Computed values

According to r²SCAN, CsTa₁₃Nb₈Si₁₄N₄₂ (space group #174) has a net magnetic moment μ of 0.00 μB/atom.

According to r²SCAN, RbK₂VO₄ (space group #198) has a net magnetic moment μ of 0.00 μB/atom.

According to r2SCAN+rVV10, Sc₃RuBr₄ (space group #87) (remark: the magnetic order is undecided) has a net magnetic moment μ of 0.04 μB/atom.

According to r²SCAN, Lu₂Mn₂B₇C (space group #26) has a net magnetic moment μ of 0.00 μB/atom.

At the r2SCAN+rVV10 level, SrLa₂Y₅NiBi₆S₂ (space group #160) shows a net magnetic moment μ of 0.00 μB/atom.

At the r²SCAN level, CaYAlTiO₆ (space group #2) shows a net magnetic moment μ of 0.00 μB/atom.

According to r2SCAN+rVV10, CsLaTe2 (space group C2/m) has a net magnetic moment μ of 0.00 μB/atom.

At the r²SCAN level, Ta4CN3 (space group C2) shows a net magnetic moment μ of 0.00 μB/atom.

According to r2SCAN+rVV10, Li₂₉MgZnO(CN₂)₁₅(NH₂) (space group #8) has a net magnetic moment μ of 0.00 μB/atom.

At the r²SCAN level, BaNiSnSe₂S₂ (space group #125) shows a net magnetic moment μ of 0.00 μB/atom.

According to r2SCANh, IrSiPo (space group #14) has a net magnetic moment μ of 0.00 μB/atom.

According to r²SCAN, Mg₂FeTi₃N₆ (space group #10) has a net magnetic moment μ of 0.00 μB/atom.

At the r²SCAN level, Ir4B5 (space group P63/mmc) shows a net magnetic moment μ of 0.00 μB/atom.

At the r²SCAN level, KIrGe (space group #129) shows a net magnetic moment μ of 0.00 μB/atom.

According to r²SCAN, Zr₁₀Ni₄Pt₆In₆Sb₃Te (space group #1) has a net magnetic moment μ of 0.00 μB/atom.

At the HSE level, RbInO₂ (space group #61) shows a net magnetic moment μ of 0.00 μB/atom.

According to r²SCAN, ThMo₂O₈ (space group #14) has a net magnetic moment μ of 0.00 μB/atom.

At the r²SCAN level, Li₂MgHfZrN₄ (space group #13) shows a net magnetic moment μ of 0.00 μB/atom.

According to r²SCAN, Mg₄TiPd₅ (space group #65) has a net magnetic moment μ of 0.00 μB/atom.

According to r2SCAN+U, Sr₂Ca₃V₃O₁₃ (space group #174) has a net magnetic moment μ of 0.00 μB/atom.

According to r2SCAN+rVV10, (H3O)CdCl2F (space group P-3m1) has a net magnetic moment μ of 0.00 μB/atom.

At the r2SCAN+rVV10 level, K2Pt3Sb3 (space group P63/mcm) (remark: the magnetic order is undecided) shows a net magnetic moment μ of 0.25 μB/atom.

At the HSE level, AuSi₇(P₂O₇)₈ (space group #2) (remark: the magnetic order is undecided) shows a net magnetic moment μ of 0.01 μB/atom.

At the r²SCAN level, Li2CdSiO4 (space group Pmn21) shows a net magnetic moment μ of 0.00 μB/atom.